DFT results

| Compound | Symmetry | System | Method | Result |
|---|---|---|---|---|
| ZrCu3(0001) surface | P63/mmc, hexagonal | 8.4 Å thick film | PET-MAD-S 1.6 (machine-learned potential) | surface energy per unit area 1.83 J m⁻² |
| Sc3As2Te | P63/mmc, hexagonal | neutral arsenic vacancy defect (Vac_As), cell size N_atoms = 48 | r²SCAN+D3(BJ)+SOC | DOS within ~0.4 eV of EF 0.367 states/eV per atom |